## La-doped wurtzite AlN with La on 16.7% of cation sites, (0001) film at -2% biaxial strain, one quasi-random Al40La8N48 cell, lowest unconstrained path found for polarization reversal in 48 formula units
HSE06 on r2SCAN+rVV10 geometries results
calculated band gap (at the transition state): 3.51 eV

## bilayer of a-Al2O3 on top of a-In3GaZn2O8, Ga atom (bonded to 6 O at 1.87 to 2.28 Å; 3.1 Å from the defect's centre; at the interface) at an O vacancy (charge 0; 2.8 Å into the amorphous In3GaZn2O8 from the interface) in a stack
r2SCAN ΔSCF on HSE06 geometries results
remark: atoms' shifts narrowly missed their lab check; one small model of the interface; includes a wider rearrangement of the stack; not converged with the cell's size
ΔEB(Ga 2p) relative to the same atom in the defect-free system: 0.31 eV

## gas-phase dissociation Ta(NEt)I3⁺ → Ta(NEt)I2⁺ + I
ωB97M-V//ωB97X-D3(BJ) results
remark: not checked against measurements
reaction energy for dissociation at 0 K: 1.95 eV

## Y-doped wurtzite AlN with Y on 8.33% of cation sites, (0001) film at +1% biaxial strain, one quasi-random Al44Y4N48 cell
r2SCAN+rVV10 results
remark: not checked against measurements
a-axis lattice constant: 3.198 angstrom
c-axis lattice parameter: 4.984 angstrom

## wet-etch step in which H3PO4 in water breaks the Si-O bond of the SiO2 cluster model Si(OH)3-OSiF3, 3 further explicit waters, etchant at 1 mol/L, associative path
r2SCAN-D4/SMD//B3LYP-D4 results
remark: this method missed its lab check; the change with temperature is unreliable
lg(k/s⁻¹) per bond from Eyring theory at 80 °C and c(etchant) = 1 mol/L: 2.1
lg(k/s⁻¹) per bond from Eyring theory at 160 °C and c(etchant) = 1 mol/L: 1.9

## second intermediate in the aqueous cleavage of the Si-N bond of Si(OSiH3)3-NHSiH3 (a cluster model of silicon oxynitride) by HF, 3 further explicit waters, etchant at 1 mol/L, associative path; at this point: adduct
B3LYP-D4/C-PCM results
Si–N_LG distance (LG: leaving group): 1.951 angstrom
Si–F bond distance (new bond): 1.725 angstrom
angle of the new bond relative to the bond to the leaving group: 178 deg

## amorphous InGaZnO4, In atom (bonded to 6 O; 3.86 Å from the defect) at an O vacancy (charge 0; the missing O was bonded to 1 In and 3 Ga; nearest metals Ga at 1.8 Å, Ga at 2.3 Å, Ga at 2.3 Å, In at 2.4 Å and Ga at 3.6 Å)
DFT-r2SCAN results
remark: not checked against measurements; a learned potential made the glass; it may ionize in a larger cell; with the core hole its sign may differ
initial-state ΔBE(In 1s) vs. the In mean in the defect-free film: 0.47 eV
initial-state indium 1s core-electron binding energy minus that of the same atom without the defect: 0.08 eV

## amorphous multicomponent oxide with In, Ga and Zn cations in a mole ratio of 2:3:1, O atom (bonded to 2 In and 1 Ga; 2.83 Å from the defect) at an O vacancy holding one H (charge -1; as H on metal; the missing O was bonded to 1 In, 2 Ga and 1 Zn; nearest metals Zn at 1.5 Å, Ga at 1.8 Å, Ga at 2.1 Å, Zn at 2.6 Å and In at 3.6 Å)
DFT-r2SCAN results
remark: such values missed their lab check; a learned potential made the glass; metals trap two of the electrons, and in HSE06 such forms are almost never as stable as charge +1
oxygen-17 quadrupolar coupling C_Q: 5.65 MHz
η (EFG): 0.35

## reaction chain-C6* → 2 CCC* on Si-terminated MnP-type RhSi(011) (axes b < a < c), chain-C6: a chain of bare carbon atoms
r2SCAN+rVV10//rev-vdW-DF2 results
remark: the same calculation in rev-vdW-DF2 missed its lab check
Ea from the adsorbed reactant: 1.50 eV

## α-quartz SiO2(0001) with initially 9.7 Q2 silanols (OH groups) per nm², after 4.2 HCl per nm² have adsorbed, 1.44 nm² cell
r2SCAN+rVV10 results
remark: from a provisional projection
initial-state average ICOHP of the back bonds to O left unbroken, for surface Si that gains 1 added Cl neighbors: -8.92 eV
ICOHP_avg,after of retained Si–O back bonds for surface Si coordinated by 1 added Cl: -8.95 eV

## orthorhombic PtNbSi (space group Pnma, no. 62), r2SCAN structure, axes b < a < c
LAK results
specific Sharvin conductance, (111) plane: 0.378 ×10¹⁵ S/m²

## amorphous In-Ga-Zn oxide (In:Ga:Zn = 2:2:1), O atom (of a hydroxyl; neighbours Zn at 1.91 Å (which has 4 O), Ga at 1.98 Å (5 O), Zn at 2.46 Å (5 O); H at 0.995 Å; 1.0 Å from the defect) at interstitial H (charge -1; as a hydroxyl; nearest metals Zn at 2.3 Å, Zn at 2.4 Å, Ga at 2.7 Å, Zn at 2.7 Å and Ga at 2.7 Å)
HSE06 ΔSCF on r2SCAN geometries results
remark: a learned potential made the glass; the structure isn't a minimum in HSE06; metals trap two of the electrons, and in HSE06 such forms are almost never as stable as charge +1; without the cell's charged background, about 0.2 eV higher per unit of positive charge
ΔBE(O 1s) relative to the O mean in the defect-free film: 0.49 eV

## gas-phase reaction Mo(NH2)6 → Mo(NH2)5 + NH2
PBE0-D3(BJ) results
r(Mo-N), leaving ligand, reactant geometry: 1.981 angstrom
Wiberg-Mayer bond order to the leaving group (total): 0.93
relaxed stretching force constant of the bond being broken: 274 N/m
net Bader charge on the leaving group in the reactant: -0.43 e
unrelaxed electronic dissociation energy: 323 kJ mol⁻¹

## single Cu adatom on the Mo(110) surface whose outermost layer is one-quarter Ga
r2SCAN+rVV10 results
remark: this method missed its lab check on metal adatoms; the added element's arrangement is assumed
Eb of the adatom relative to the free atom (negative = bound): -3.554 eV

## isolated system of one neutral antimony atom and one neutral lutetium atom, lowest electronic state found, spin-unrestricted
scalar-relativistic CCSD(T) results
remark: unlike r2SCAN's
number of spin-up minus spin-down electrons with the atoms 1.3 Å apart: 0.00
number of spin-up minus spin-down electrons with the atoms 1.4 Å apart: 0.00

## bare NiAl(110), surface Ni atom (bonded to 6 Al and 4 Ni, and to Al of the adsorbate; 0.2 Å below the adsorbate-free surface's top heavy atom; one of 2 alike) beside intact adsorbed AlMe3, coverage 1.08 per nm²
r2SCAN ΔSCF on r2SCAN+rVV10 geometries results
remark: its lab check passed, but had no case like this
Ni 2p3/2 XPS peak position on a Fermi-referenced binding-energy scale calibrated with one measured line: 852.58 eV
ΔBE(Ni 2p3/2) vs. the substrate peak: -0.29 eV
Ni 2p3/2 XPS shift due to initial-state effects, measured from the substrate's own peak: -0.28 eV
Ni 2p3/2 final-state shift vs. the substrate line: -0.01 eV

## fluorinated monoclinic HfO2(-111) with a surface F density of 18.3 × 10¹⁴ cm⁻², surface Hf atom (bonded to 3 O and 4 F, and to I of the adsorbate; 1.9 Å below the adsorbate-free surface's top heavy atom) beside reacted HfI4 (split into HfI3 (on F) and I (on Hf)), coverage 0.76 per nm²
PBEsol ΔSCF on r2SCAN+rVV10 geometries results
remark: its lab check passed, but had no case like this; the surface is metastable, as it has a lower form; its calibration, in a metal, may not carry over; other products may be lower; less sure, as electrons probably drifted into a level that the hole pulls down; less sure for a transition metal in a compound
Hf 4f7/2 XPS peak position on a binding-energy scale zeroed at the adsorbate-free surface's vacuum level and calibrated with one measured line: 23.69 eV

## a-Al2O3 (7.2 OH/nm²), N atom (bonded to 3 H, and to Al of the surface) of intact adsorbed NH3, coverage 0.90 per nm²
r2SCAN on r2SCAN+rVV10 geometries results
remark: one small patch, and a learned potential made the glass; the surface is metastable, as it has a lower form
ground-state partial charge on N from Bader analysis: -1.34 e
atoms-in-molecules (AIM) charge on N with the core vacancy present and its charge counted: -1.33 e
adsorbate's uptake of Bader electrons in response to core ionisation (overstates the charge transfer): 0.11

## amorphous multicomponent oxide with In, Ga and Zn cations in a mole ratio of 4:1:1, O atom (bonded to 2 In and 1 Ga; 3.23 Å from the defect) at interstitial H (charge -1; as H on metal; nearest metals In at 1.9 Å, In at 2.2 Å, In at 2.5 Å, In at 2.6 Å and Zn at 3.2 Å)
HSE06 on r2SCAN geometries results
remark: such values missed their lab check; a learned potential made the glass; usually not the lowest form at this charge; includes a lasting rearrangement of the glass
oxygen-17 quadrupolar coupling C_Q: 5.26 MHz

## cubic Ge (space group Fd-3m, no. 227), Al_Ge at the ESF on the (111) plane, charge -1, relative to its site in the bulk
r2SCAN (VASP) results
remark: not checked against measurements
site energy at 1.2 Å from the fault center (cubic stacking): 0.005 eV
site energy ΔE in a hexagonal (ABA) stacking environment, 2.0 Å from the central plane of the planar defect: 0.008 eV
site energy ΔE in a hexagonal (ABA) stacking environment, 4.5 Å from the central plane of the planar defect: 0.004 eV
site energy at 5.3 Å from the fault center (cubic stacking): 0.005 eV
site energy at 8.6 Å from the fault center (cubic stacking): 0.002 eV

## FeB-type TiSi (space group Pnma)
TASK results
remark: not checked against measurements
Fermi surface area (both spin channels included): 9.61 Å⁻²
⟨vF⟩: 4.15 ×10⁵ m/s
N(EF): 0.220 states/(eV atom)

## H-adsorbed InP(110) (θ = 2.7 H/nm², initially adsorbate-free surface), 1.47 nm² cell
RPBE//r2SCAN+rVV10 results
remark: r2SCAN+rVV10 missed its lab check on level shifts
ΔE_vac vs. the unmodified surface (referenced to the potential deep in the slab): -0.05 eV

## otherwise clean Si0.5Ge0.5(001)-2×1, strained to the lattice of Si (−2.0%), reaction SiH2* → SiH* + H* (decomposition of an adsorbed fragment; the group's H moves to a surface Si atom that is two bonds from its site) bridging the two atoms of one dimer (Si and Si), 2.36 nm² cell
transition-state theory on rev-vdW-DF2//r2SCAN+rVV10 results
remark: r2SCAN+rVV10 missed its lab check on barriers; one random arrangement of the alloy
log10 k (k in s⁻¹) at 400 °C: 5.8
log10 k (k in s⁻¹) at 600 °C: 7.4
log10 k (k in s⁻¹) at 800 °C: 8.5
log10 k (k in s⁻¹) at 1000 °C: 9.2

## hexagonal PdLi2 (space group P6/mmm, no. 191), r2SCAN structure
r2SCAN + spin-orbit coupling + Boltzmann transport with a constant mean free path results
remark: the same calculation in r2SCAN missed its lab check; the lattice has imaginary phonons at 295 K in one or more functionals; so anisotropic that a polycrystal's value can lie far from the mean
ordinary RH (B ∥ a, B → 0, 295 K): -1.67 ×10⁻¹⁰ m³/C
low-field ordinary Hall coefficient RH at 295 K for B ∥ c: -3.33 ×10⁻¹⁰ m³/C
orientationally averaged weak-field ordinary Hall coefficient at 295 K: -2.22 ×10⁻¹⁰ m³/C

## zinc-blende GaSb (space group F-43m), B on Ga's site, neutral
r2SCAN + T-matrix and Boltzmann transport results
remark: this method missed its lab check
defect concentration for a 10% reduction in lattice thermal conductivity at 300 K: 2.3e+19 cm^-3
defect concentration for a 50% reduction in lattice thermal conductivity at 300 K: 3.4e+20 cm^-3

## Si₂Ge≡Ge• centre near the SiO2/relaxed Si0.75Ge0.25(001) interface, 0.9 Å into the Si0.75Ge0.25 from interface 1, total charge +1, reaction: Ge-H + H in a bond of the channel → bare Ge + H2
HISS + transition-state theory with a kT/h prefactor results
remark: one path at one site in one model; the same calculation in HSE06 missed its lab check
decadic logarithm of the forward rate constant in 1/s, corrected for zero-point energy, at 125 °C: -2.5
decadic logarithm of the forward rate constant in 1/s, corrected for zero-point energy, at 400 °C: 4.0
log10(k_rev/s⁻¹) with zero-point energy correction at 125 °C: 6.9
log10(k_rev/s⁻¹) with zero-point energy correction at 400 °C: 9.6

## hexagonal TaN (space group P-62m, no. 189), H bound to the Ta vacancy, the lowest of the inequivalent Ta sites, H next to 3 Ta and 6 N, including the vacancy's formation, H taken from H2 gas, removed Ta referred to the pure element
RPBE on rescaled r2SCAN geometries results
remark: not checked against measurements
heat of solution without zero-point correction: 2.30 eV
impurity solution energy after r2SCAN zero-point correction: 2.40 eV

## 4H-SiC, V_{Si}–B_{Si} pair, in the lowest form on its migration path
DFT-PBEsol results
remark: a rival form or path lies close; the supercell may bias an open shell's anisotropy; not checked against measurements
lowest principal elastic dipole moment at charge 0 (positive sign: defect expands the lattice): -34.7 eV
second-largest principal component of the elastic dipole tensor for charge state 0 (positive if the defect expands the lattice): -15.8 eV
maximum eigenvalue of the elastic dipole tensor Pij for q = 0 (positive = expansive): -7.9 eV

## fluorinated rutile SnO2(110), with 4.7 terminal F and 4.7 bridging F per nm², surface Sn atom (bonded to F and 5 O; 1.9 Å below the surface's top heavy atom; one of 6 alike)
r2SCAN ΔSCF on r2SCAN+rVV10 geometries results
remark: its lab check passed, but had no case like this
ΔBE(Sn 3d5/2) vs. the substrate peak: -0.10 eV
Sn 3d5/2 XPS shift due to initial-state effects, measured from the substrate's own peak: -0.41 eV
Sn 3d5/2 final-state shift vs. the substrate line: 0.31 eV

## addition reaction MoOF4 + SiH4 → MoH(SiH3O)F4 in the gas phase
transition-state theory with Eckart tunneling on PBE0-D3(BJ)//ωB97X-D3(BJ) results
remark: not checked against measurements; may be far slower at low pressure
common logarithm of the high-pressure limiting rate coefficient in cm³ molecule⁻¹ s⁻¹ at 100 °C: -31.4
common logarithm of the high-pressure limiting rate coefficient in cm³ molecule⁻¹ s⁻¹ at 200 °C: -27.5
common logarithm of the high-pressure limiting rate coefficient in cm³ molecule⁻¹ s⁻¹ at 300 °C: -24.9
common logarithm of the high-pressure limiting rate coefficient in cm³ molecule⁻¹ s⁻¹ at 400 °C: -23.0

## HfCl4 on an unpassivated Si(100) wafer surface, p(2×2) with buckled dimers, coverage 0.85 per nm², reacted: split into HfCl2 (on Si) and 2 × Cl (on Si), 2 Hf-Cl bonds opened
rev-vdW-DF2//r2SCAN+rVV10 results
remark: the same calculation in r2SCAN+rVV10 missed its lab check; other products may be lower
reaction energy for chemisorption from the gas, with reaction at the surface (negative = exothermic): -2.10 eV

## hexagonal InPdLu (space group P-62m, no. 189)
r2SCAN + spin-orbit coupling + Boltzmann transport results
remark: the same calculation in r2SCAN missed its lab check
ρph along the a axis at 673 K: 121 uOhm cm
c-axis phonon-limited resistivity at 673 K: 57.1 uOhm cm
phonon-limited electrical resistivity at 673 K, averaged over directions: 88.1 uOhm cm